Computed values

As measured, VPt3 (Pm-3m) has a saturation moment per atom of 0.0253 μB (Cu3Au type, atomically ordered). As measured, VPt3 (phase not stated) has an ordered moment of 1 μB (for V, 1.7 K, atomically ordered).
Task: estimate the r2SCAN result for VPt3 (Pm-3m).
Answer: largest local moment 1.69 μB, spontaneous magnetization 0.27 T, modulus of the electron spin polarization P(E_F) 62 % and E(lowest non-FM order) − E(FM) 41 meV per magnetic atom